HfCl4 adsorbed on a full inhibitor layer of trichloro(propyl)silane (bound by Si(nPr)Cl3 + H* → SiC3H7Cl2* + HCl; 2.5 per nm²), less one molecule per cell, on a-HfO2 with an OH site density of 6.7 sites/nm² (1.19 nm² periodic slab model) was studied in transition-state theory on ωB97M-V//r2SCAN+rVV10 (remark: not checked against measurements; one patch of a glass that a learned potential made; with estimated vibrations), where its Arrhenius activation energy of molecular desorption (250 °C) equals 2.16 eV, its log10 of the rate constant of molecular desorption in s⁻¹ (150 °C) equals -7.3, its log10 of the rate constant of molecular desorption in s⁻¹ (250 °C) equals -2.4 and its log10 of the rate constant of molecular desorption in s⁻¹ (350 °C) equals 0.9.
Within transition-state theory on r2SCAN+rVV10, dimethylbis(methylcyclopentadienyl)hafnium adsorbed on a full inhibitor layer of aniline (bound by aniline → C6H6N* + ½ H2; 1.9 per nm²) on bare Ru(0001) (1.57 nm² cell) (remark: not checked against measurements; with estimated vibrations) is found to have a Arrhenius activation energy of molecular desorption (250 °C) of 0.93 eV, a log10 of the prefactor of molecular desorption in s⁻¹ (250 °C) of 18.4, a log10 of the rate constant of molecular desorption in s⁻¹ (150 °C) of 7.3, a log10 of the rate constant of molecular desorption in s⁻¹ (250 °C) of 9.5 and a log10 of the rate constant of molecular desorption in s⁻¹ (350 °C) of 10.9.